Simulation summary

Task: estimate the GW (G0W0 from PBEsol) result for wurtzite AlN (space group P6_3mc).
Answer: calculated minimum direct energy gap 5.607 eV
When it is measured, the band gap is 6.2 eV (wurtzite, 298 K).

Q: What does LDA give for Sn4AsF4Cl (space group Cm) (+1% biaxial strain in the (010) plane)?
A: The calculated minimum direct energy gap is 0.571 eV.

Task: estimate the HSE06 result for ZnBe3S2Se2 (space group P3m1).
Answer: calculated minimum direct energy gap 4.458 eV

Task: estimate the HSE06@PBE result for ZnCdMg2O4 (space group Pm) (biaxial ε∥ = +0.8%, (001) plane).
Answer: calculated minimum direct energy gap 2.756 eV